First-principles data

With HSE06-D3(BJ)//r2SCAN+rVV10, we obtain for tetrakis(dimethylamido)hafnium adsorbed on a full inhibitor layer of pyridine (bound by pyridine → C5H4N* + H*; 2.0 per nm²) on amorphous MoO3 with 4.1 OH/nm² (model of the native oxide on Mo) (surface cell area 1.46 nm²) (remark: not checked against measurements; its electronic state is in doubt; one patch of a glass that a learned potential made) an energy change on adsorption of the intact molecule (negative if bound) of -1.04 eV.